the gas-phase dissociative ionization e⁻ + MoO2Cl(NMe2) → MoOCl(NMe2)⁺ + O + 2 e⁻ by PBE0-D3(BJ)//ωB97X-D3(BJ) (remark: not checked against measurements) → 0 K thermochemical threshold energy 13.73 eV